formula & symmetry & theory & magnetic moment [μB per atom] \\
\hline
CoVOF6 & P1, #1 & r²SCAN+rVV10 & 0.00 \\
Hf3NiCu2Ga3 & P-62m, #189 & DFT-r2SCAN & 0.00 \\
Mn5WO12 & Cmmm, #65 & DFT-r2SCAN & 0.00 \\
perovskite BaZrS3 & - & DFT-PBE & 0.00 \\
RbY2SbS5 & Fmmm, #69 & r²SCAN+rVV10 & 0.00 \\
RbMg8Se8Br & Amm2 & r²SCANh & 0.00 \\
Os2SiB & Pnma, #62 & DFT-r2SCAN & 0.00 \\
LaSeBr & R-3m & r²SCAN+rVV10 & 0.00 \\
Ag6Al2Ge2O9 & P1, #1 & DFT-r2SCAN & 0.00 \\
RaMgCl4 & I4_1/a, #88 & r²SCAN+rVV10 & 0.00 \\
CsKBe2O3 & Cm, #8 & r²SCAN+rVV10 & 0.00 \\
ThTiAsH & P4/nmm & DFT-r2SCAN & 0.00 \\